compound  space group  system  method  remark  E_surf [J/m^2]  lab value
B2 Pt3(101̄0)  #167  thickness t = 3.4 Å  r2SCAN+SOC  -  1.4  -
Sc5Ag4Zn  P4/mmm  (101) surface, 9.9 Å film  SOGGA  doubtful: it includes the strain energy of another functional's geometry  1.6  -
KNaPdS2  Cmc21  (010) surface, 5.5 Å film  r2SCAN+D3(BJ)+SOC  doubtful: it includes the strain energy of another functional's geometry  0.6  -
Cu2 In1 Sc2(100)  #127  thickness t = 3.6 Å  SCAN+rVV10  doubtful: it includes the strain energy of another functional's geometry  1.7  -
CaZnPH  P63mc  (11-20) surface, 9.9 Å film  r2SCAN+rVV10  -  1.0  -
L10 PtHg(110)  -  thickness t = 16.8 Å  r2SCAN+rVV10  -  1.3  -
Cs1 H4 K1 Pd1(100)  #119  thickness t = 12.1 Å  r2SCAN+D3(BJ)-ATM  doubtful: it includes the strain energy of another functional's geometry  0.2  -
Cu5 La4 Y1(110)  #123  thickness t = 7.5 Å  r²SCAN  doubtful: the cells may differ in a second way, such as a distortion that only some of them made, so their differences needn't come from the stated change  0.9  -
Al2 Co1 Ni2 Pt1(110)  #99  thickness t = 4.0 Å  HSE  doubtful: it includes the strain energy of another functional's geometry  1.6  -
Sn1 Te3(101)  #129  thickness t = 8.3 Å  PET-OMAD-S (machine-learned potential)  -  0.3  -
Al6 La2 Zn3(101̄0)  #189  thickness t = 20.1 Å  GGA-PBEsol  -  1.4  -
Cr1 V1(010)  #65  thickness t = 6.2 Å  r²SCAN  -  3.1  -
Ag2 In3 Sn2(100)  #12  thickness t = 8.3 Å  HSEsol+SOC  doubtful: it includes the strain energy of another functional's geometry  0.5  -
Rh1 Si1 Ti1(100)  #62  thickness t = 6.2 Å  HSE  doubtful: it includes the strain energy of another functional's geometry  2.4  -
brookite TiO2  Pbca  (010) surface, 13.8 Å film  GGA-PBEsol  -  1.0  TiO2 (brookite, Pbca): mean surface energy 1 J/m² (calorimetry)
Mo5 Nb6 Pt1(001)  #71  thickness t = 6.8 Å  GGA-PBEsol  -  3.2  -